First-principles data

When an In atom (bonded to 6 O; 2.97 Å from the defect) at interstitial H (charge +1; as a hydroxyl; nearest metals Zn at 2.4 Å, Zn at 2.4 Å, In at 2.5 Å, Ga at 2.6 Å and Ga at 2.9 Å) in melt-quenched amorphous InGaZnO4 (quench rate 3 K/ps) is calculated with r2SCAN meta-GGA (remark: such values missed their lab check, which had only other elements; a learned potential made the glass; includes a lasting rearrangement of the glass), the quadrupole coupling C_Q of ¹¹⁵In is -134 MHz and the field-gradient asymmetry η is 0.69.